carborundum (SiC) in P63/mmc, No. 194 by r2SCAN (remark: doubtful: it includes the strain energy of another functional's geometry) -> energy relative to the P3m1 structure 352.8 meV/atom
wurtzite SiGe in P63mc, No. 186 by WC -> energy relative to the P3m1 structure 7.72 meV/atom
Zn2SSe in R3m, No. 160 by PBE -> energy relative to the P3m1 structure -3.39 meV/atom